DFT results

When an ordered monolayer of the phosphonic acid C8H19O3P (R-PO(OH)2 → RPO3* + H2, R = octyl) on bare Ru(0001) surface (Γ = 4.54 molecules nm⁻², 2/cell) is calculated with r2SCAN+rVV10 on rev-vdW-DF2 geometries (remark: not checked against measurements), the reaction energy per molecule relative to the uncoated surface and gas-phase molecules (negative = favorable) is -2.75 eV and the work function Φ of the uncoated substrate is 5.16 eV.
We ran r2SCAN+rVV10 on rev-vdW-DF2 geometries on an ordered monolayer of the sulfonic acid C4H10O3S (R-SO3H → RSO3* + H*, R = butyl, H* on a surface anion) on bare anatase TiO2(101) (5.17 molecules per nm², 2 per cell) (remark: not checked against measurements) and found that its reaction energy per molecule relative to the uncoated surface and gas-phase molecules (negative = favorable) is -1.88 eV.
We ran BEEF-vdW on rev-vdW-DF2 geometries on an ordered monolayer of the phosphonic acid C18H39O3P (R-PO(OH)2 → RPO3H* + H*, R = octadecyl, H* on a surface anion) on bare wurtzite ZnO(10-10) (Γ = 2.98 molecules nm⁻², 1/cell) (remark: not checked against measurements) and found that its reaction energy per molecule relative to the uncoated surface and gas-phase molecules (negative = favorable) is -3.83 eV.
We ran optB88-vdW on rev-vdW-DF2 geometries on an ordered monolayer of the carboxylic acid C12H24O2 (R-COOH → RCOO* + H*, R = undecyl, H* on a surface anion) on pristine m-HfO2(001) (Γ = 3.79 molecules nm⁻², 1/cell) (remark: not checked against measurements; includes a rearrangement of the surface) and found that its reaction energy per molecule relative to the uncoated surface and gas-phase molecules (negative = favorable) is -3.72 eV.